DFT results

With r2SCAN, we obtain for cleavage fracture on a (111) plane decorated with P_Si substitutional defects in silicon (Si) in Fd-3m (1 P per 2 primitive in-plane unit cells (planar density 3.9 × 10¹⁴ cm⁻²), electrically neutral cell, fracture plane between layers initially 2.36 Å apart) (remark: on a k-mesh that may miss the band edges) a computed band gap (at a rigid opening of 0.25 Å) of 0.00 eV, a computed band gap (at a rigid opening of 0.39 Å) of 0.00 eV, a computed band gap (at a rigid opening of 0.45 Å) of 0.00 eV, a computed band gap (at a rigid opening of 0.65 Å) of 0.00 eV, a computed band gap (at a rigid opening of 0.9 Å) of 0.00 eV and a computed band gap (at a rigid opening of 1.4 Å) of 0.00 eV.
With r2SCAN, we obtain for zinc(II) sulfide (ZnS) in F-43m (stretched along [110], otherwise unconstrained) (remark: on a k-mesh that may miss the band edges) a computed band gap (at 27.5% tensile strain) of 1.62 eV, a computed band gap (at 30% tensile strain) of 1.48 eV and a computed band gap (at 32.5% tensile strain) of 1.37 eV.
Calculations on silicon carbide (SiC) in F-43m ((001)[110] shear loading, all other σij = 0) with r2SCAN (remark: on a k-mesh that may miss the band edges) yield a computed band gap (at 0% shear strain) of 1.72 eV, a computed band gap (at 1.4% shear strain) of 1.65 eV, a computed band gap (at 3.5% shear strain) of 1.51 eV, a computed band gap (at 7% shear strain) of 1.24 eV, a computed band gap (at 10.5% shear strain) of 0.92 eV and a computed band gap (at 14% shear strain) of 0.60 eV.
With r2SCAN, we obtain for brittle cleavage parallel to the (0001) crystallographic plane of gallia (Ga₂O₃) in R-3c (corundum structure, cleaved between layers 0.60 Å apart, both surfaces Ga-terminated) (remark: on a k-mesh that may miss the band edges) a computed band gap (at a rigid opening of 0.15 Å) of 3.35 eV, a computed band gap (at a rigid opening of 0.3 Å) of 3.19 eV, a computed band gap (at a rigid opening of 0.45 Å) of 2.96 eV, a computed band gap (at a rigid opening of 0.53 Å) of 2.82 eV, a computed band gap (at a rigid opening of 0.6 Å) of 2.66 eV and a computed band gap (at a rigid opening of 0.8 Å) of 2.22 eV.
Calculations on Ge3N4 in P63/m (β-Si3N4-type structure, in tension along [0001], other stresses relaxed) with HSE06 on r2SCAN geometries (remark: on a coarse k-mesh that may miss the band edges) yield a band gap (at r2SCAN's highest stress) of 1.12 eV.
Calculations on an ordered alloy formed by replacing 1 out of every 8 In atoms with Ge in indium(III) phosphide (InP) in F-43m (neutral In₇GeP₈ supercell, space group F-43m, (111)[11-2] shear, all other stress components relaxed) with HSE06 on r2SCAN geometries (remark: on a coarse k-mesh that may miss the band edges) yield a band gap (from the highest filled to the lowest empty level, so zero if the guest adds carriers, at r2SCAN's highest stress) of 0.00 eV.
Calculations on silicon nitride (Si₃N₄) in P31c (α-Si₃N₄-type structure, sheared in the [0001] direction on (11-20) planes, other five stress components relaxed) with r2SCAN (remark: the indices depend on the axes' setting, which may be turned 180° about c from the usual one; on a k-mesh that may miss the band edges) yield a computed band gap (at 17.5% shear strain) of 4.16 eV, a computed band gap (at 21% shear strain) of 3.84 eV, a computed band gap (at 24.5% shear strain) of 3.53 eV, a computed band gap (at 28% shear strain) of 3.27 eV, a computed band gap (at 29.8% shear strain) of 3.20 eV and a computed band gap (at 30.6% shear strain) of 3.19 eV.
With r2SCAN, we obtain for brittle cleavage parallel to the (100) crystallographic plane of potassium tantalum oxide (KTaO₃) in Pm-3m (cubic perovskite, d = 2.00 Å between the separated layers, one face terminated by K and O, the other by Ta and O) (remark: on a k-mesh that may miss the band edges) a computed band gap (at a rigid opening of 1.4 Å) of 0.00 eV, a computed band gap (at a rigid opening of 1.9 Å) of 0.00 eV, a computed band gap (at a rigid opening of 2.6 Å) of 0.00 eV and a computed band gap (at a rigid opening of 3.6 Å) of 0.00 eV.
Calculations on GaSb in F-43m (under a constant hydrostatic tension of 2 GPa, in shear on (111) along [11-2], other stresses relaxed, stress and strain counted from the hydrostatic state) with HSE06 on r2SCAN geometries (remark: on a coarse k-mesh that may miss the band edges) yield a band gap (at r2SCAN's highest stress) of 0.00 eV.